Simulation summary

According to GGA-PBEsol, trigonal Mg3Se5TeZn3 [P3m1] has a compression modulus of 53 GPa.
At the GGA-PBEsol level, PdAu5Ag4 [Cmmm] shows a compression modulus of 155 GPa.
According to r2SCAN meta-GGA, hexagonal USb (uranium antimonide) [P6_3/mmc] (started as wurtzite) (remark: doubtful) has a compression modulus of 23 GPa. As measured, USb (Fm-3m) has a bulk modulus of 73 GPa.
At the SevenNet-0 (machine-learned potential) level, rhombohedral intermetallic Nb4W2CoCu [R-3m] shows a compression modulus of 209 GPa.